Simulation summary

free-standing ZrO<sub>2</sub> slab (parent phase: monoclinic P21/c, orientation: (001), cation layers: 6), 2×1 cell, bare, 2 Dy on Zr sites and 1 O vacancy per 54 Å² cell, dopants in the outermost cation layer by r2SCAN on r2SCAN+rVV10 geometries (remark: the same calculation in r2SCAN+rVV10 missed its lab check; includes the doped film's leaving its phase with the dopants in the middle) → segregation energy of Dy from the film's middle, negative if favorable -0.201 eV per Dy